Calculated properties

Compound  Symmetry  System  Method  Remark  Result
SiGe  Cm  (010) surface, 3.9 Å film, hydrogen-capped  PBEsol  -  ionization potential 5.0 eV
InGaSTe  P-6m2  As substituting for Te, 1 in 8  LDA  doubtful  net spin moment of the cell 0.114 μB; largest spin moment on one atom 0.035 μB
BaCaF2(10-10)  R-3m, #166  7.5 Å thick  r2SCAN+SOC  -  surface energy 0.5 J/m²
Cu10Sn3  P63/m  -  HSEsol  -  density of states within about 0.4 eV of the Fermi level 0.172 states/eV per atom
Ta4WMo(110)  P4/mmm, #123  9.1 Å thick  PBEsol  -  work function 4.7 eV
MgZn3SSe3(010)  Cm, #8  6.0 Å thick  PBEsol  -  calculated band gap 2.5 eV
Ni8BC3  P422  -  LDA  doubtful: it includes the strain energy of another functional's geometry  energy of formation 0.2 eV per atom
LiFePO4  Cmcm  Cr substituting for Fe, 1 in 4  HISS  doubtful  calculated widest gap near the Fermi level 4.404 eV